DFT results

We ran r²SCAN on BaMgTl2Cl6 (R-3, #148) (using the SrMgTl2Cl6 cell parameters) and found that its static dielectric constant κ is 10.9.

When Sr2HgO2Br2 (C2/m, #12) is calculated with r2SCAN+D3(BJ), the static dielectric constant κ is 9.8.